Calculated properties

With RPBE//rev-vdW-DF2, we obtain for the reaction Mo(CH3C(CH2)(CH3)N)((CH3)3CN)* → Mo((CH3)3CN)* + CH3C(CH2)(CH3)N* on Mo(110) (remark: a ligand is bound by another atom than usual; the saddle has no imaginary mode on a rigid slab; the barrier may be too low, as DFT didn't follow the whole path) an activation barrier from the adsorbed reactant of 0.81 eV.

Calculations on RuOF2(a) → RuOF(a) + F(a) on the Ru(0001) facet with optB88-vdW//rev-vdW-DF2 (remark: the same calculation in rev-vdW-DF2 missed its lab check) yield an activation barrier from the adsorbed reactant of 0.21 eV and an energy of the transition state relative to the gas-phase reactant of -3.99 eV.